Zn5HgTe6 (space group Cm), (010)-oriented surface, 19.5 Å thick layer by DFT (r2SCAN) -> electron affinity 3.7 eV
ZrGeO4 (space group Cmmm), (010)-oriented surface, 13.4 Å thick layer by DFT (r2SCAN) -> electron affinity 5.8 eV
MgGeN2 (space group R-3m), (11-20)-oriented surface, 4.4 Å thick layer by DFT-PBE -> electron affinity 4.1 eV
In2TlP3 (space group P3m1), (11-20)-oriented surface, 8.4 Å thick layer by DFT-PBEsol -> electron affinity 4.2 eV
Al2ZnP2I2, freestanding sheet by HSEsol (remark: doubtful) -> electron affinity 3.3 eV
AlGa2PAs2 (space group Imm2), (010)-oriented surface, 6.0 Å thick layer by HSE06@PBE -> electron affinity 4.7 eV
ScAlN2 (space group P4/mmm), (110) surface, 6.5 Å film by DFT-PBE -> electron affinity 2.4 eV
AlBN2, sheet by HSE06@PBE -> electron affinity 1.7 eV
TlNaGeF6 (space group F-43m), (110)-oriented surface, 8.8 Å thick layer by DFT-PBEsol -> electron affinity 2.4 eV
ordered MgCl0.5Br1.5 (space group P2/m), freestanding sheet, 2-layer stack by PBE+D3 -> electron affinity 2.6 eV
neighborite (MgNaF3), (001)-oriented surface, 10.7 Å thick layer by DFT (r2SCAN) -> electron affinity 1.6 eV
ordered PbSe0.5Te0.5 (space group R-3m), (11-20)-oriented surface, 4.4 Å thick layer by DFT (LDA) -> electron affinity 3.6 eV